First-principles data

Si-O bond breaking by HF(aq) in SiO2 modeled as a SiF3-OSi(OH)3 cluster (1 M etchant, no further explicit water, associative path) was studied in ωB97M-V/SMD//B3LYP-D4 (remark: this method missed its lab check), where its Gibbs energy of activation at 25 °C taken as the largest increase from the reactants or any preceding minimum equals 101.8 kJ mol⁻¹, its log10 of the Eyring rate constant per bond (s⁻¹) at 25 °C and 1 M etchant equals -5.0 and its per-bond log_10(k_TST/L mol⁻¹ s⁻¹) at 25 °C in the dilute limit equals -5.0. A surface N atom (bonded to 2 H and Si, and to C of the adsorbate; donating 2 H bonds to N; 0.7 Å below the adsorbate-free surface's top heavy atom) beside intact adsorbed butanal on amorphous Si2N2O surface with NH2, OH and NH densities of 1.7, 3.4 and 3.4 nm⁻², respectively (0.85 nm⁻² coverage) was studied in r2SCAN+rVV10 (remark: one small patch, and a learned potential made the glass; the surface is metastable, as it has a lower form), where its N–H bond length equals 1.02 Å, its N–Si bond length equals 2.09 Å, its N(surface)-C(adsorbate) bond distance equals 1.47 Å and its r(H···N) of the shortest donated H-bond equals 2.11 Å. Within optB88-vdW//rev-vdW-DF2, adsorbed MoOBr3 on Si-terminated Mo5Si3(110) (remark: the same calculation in rev-vdW-DF2 missed its lab check) is found to have an adsorbate binding energy (negative = attractive) of -3.55 eV and a ΔE_form (ref. Mo(s), HBr(g), H2O(g), H2(g)) of -4.57 eV. Within TASK on r2SCAN geometries, Zr_Zn-doped Zn2SnO4 (P4122) at 3.12% Zn-site occupancy, 7.7×10²⁰ cm⁻³ (periodically repeated neutral dopants, site with 6 O neighbors and point symmetry 2, r2SCAN lattice constants of the pristine host, no SOC) (remark: not checked against measurements; another form is close in energy, and other methods may prefer it) is found to have an EF − EC (rigid-band approximation, undoped host at the same electron concentration) of 1.286 eV and a N(EF) of the undoped host with rigid bands filled to the same electron concentration of 2.3e+21 per eV per cm³.